Computed values

Q: What does r²SCAN+rVV10 give for a 2-atom Ru cluster on Ta(110) (lowest flat-lying form)?
A: The shortest Ru-Ru distance in the cluster is 3.18 Å, the closest contact with a surface Ta atom is 2.41 Å, the net Bader charge of the cluster is -1.83 e, the cluster-projected net spin moment, Hirshfeld scheme is 0.0 μ_B and the adhesion energy relative to the free cluster frozen in its supported geometry (positive = bound) is 12.47 eV.

Q: What does LAK on r²SCAN geometries give for a Ga atom (bonded to 4 O; 3.28 Å from the defect) at interstitial H (charge -1; as a hydroxyl; nearest metals Ga at 2.5 Å, Zn at 2.6 Å, Ga at 2.6 Å, In at 2.8 Å and Ga at 3.0 Å) in a-InGaZnO₄ cooled at a rate of 270 × 10¹² K/s (remark: such values missed their lab check; a learned potential made the glass; metals trap two of the electrons, and in HSE06 such forms are almost never as stable as charge +1; includes a lasting rearrangement of the glass)?
A: The nuclear quadrupole coupling constant C_Q of ⁷¹Ga is 15.9 MHz.

Task: estimate the CCSD(T)//ωB97X-D3(BJ) result for the gas-phase dissociative electron attachment e⁻ + OsCp → Os + Cp⁻ (remark: not checked against measurements; some of this molecule's thresholds have a large triples correction; a structure keeps a stray imaginary mode).
Answer: thermodynamic threshold (T = 0 K) 1.60 eV

Q: What does rev-vdW-DF2 give for the bond-breaking step (CH₃)₂NNH₂* → CH₃N(CH₂)NH₂* + hydrogen adatom on molybdenum (110) with a preadsorbed CH₂CHCHCH₂ density of 1.8 nm⁻² (1.12 nm² cell) (remark: this method missed its lab check on clean surfaces' barriers; any barrier to entering the layer is left out)?
A: The ETS relative to the gas-phase reactant is -1.02 eV.

Q: What does ωB97M-V//ωB97X-D3(BJ) give for dissociative electron attachment to gas-phase Co(PF₃)₃ producing Co(PF₃)₂⁻ and PF₃ (remark: not checked against measurements; the double hybrid and the other functionals disagree; a ground state's spin is unsure; spin-contaminated)?
A: The thermodynamic threshold (T = 0 K) is 0.33 eV.

Task: estimate the r²SCAN-D4/SMD//B3LYP-D4 with 12 explicit outer waters result for the aqueous half-reaction [Ru(C4H4O6)(H2O)4]⁺ + e⁻ ⇌ [Ru(C4H4O6)(H2O)3] + H2O (ligand, in any protonation state: L-tartrate) (remark: the method's mean absolute error on like measurements is 0.30 V; a structure keeps a stray imaginary mode).
Answer: standard half-cell reduction potential versus SHE -0.53 V

Q: What does RPBE//r²SCAN+rVV10 give for the reaction BH3(g) → BH2* + H* (dissociative adsorption) at the two atoms of one dimer (bare Si and bare Si) on clean Si(001)-(2×1) surface, εxx = εyy = +3.0% (2.51 nm² cell) (remark: not checked against measurements)?
A: The pre-reaction adsorption energy, negative when bound is -1.73 eV and the reaction energy relative to the separated reactants is -1.69 eV.

Q: What does rev-vdW-DF2 give for RuF(ads) → Ru(ads) + F(ads) on C-covered Ru(0001) (3.9 C atoms/nm²) (1.02 nm² cell) (remark: this method missed its lab check on clean surfaces' barriers; the search may have missed a lower arrangement of the layer)?
A: The reaction barrier measured from the adsorbed reactant is 1.13 eV, the activation barrier for the back reaction starting from separately adsorbed products is 0.14 eV and the ETS(covered) − ETS(clean), both relative to the gas phase is 0.17 eV.